Simulation summary

LAK ΔSCF on r2SCAN geometries run on am-InGaZnO4, O atom (of a hydroxyl; neighbours Zn at 1.99 Å (which has 4 O), Zn at 2.04 Å (6 O), In at 2.15 Å (6 O); H at 1.007 Å; 1.01 Å from the defect) at interstitial H (charge +1; as a hydroxyl; nearest metals Zn at 2.3 Å, Zn at 2.3 Å, Zn at 2.6 Å, Zn at 2.6 Å and In at 2.8 Å) (remark: a learned potential made the glass; without the cell's charged background, about 0.2 eV higher per unit of positive charge) finished: O 1s core-level shift (CLS) from the mean O binding energy in the pristine film = 0.91 eV